First-principles data

formula, space group, system, theory, remark, result
alpha-quartz SiO₂, P3₂21, N–Na defect pair (N_O–Naᵢ), HSE, -, complex binding energy (positive means attraction) for N_O (q = 0) + Naᵢ (q = +1) -> (N_O-Naᵢ) (q = +1) 0.19 eV; complex binding energy (positive means attraction) for N_O (q = -1) + Naᵢ (q = +1) -> (N_O-Naᵢ) (q = 0) 1.38 eV
alpha-Al2O3, R-3c, Zn on Al's site next to Zr on Al's site, HSE, Zn_Al–Zr_Al(-3) has rearranged away from the named sites; some electrons of Zn_Al–Zr_Al(-3) may be the host's own, complex binding energy (positive means attraction) for EF at the CBM -0.06 eV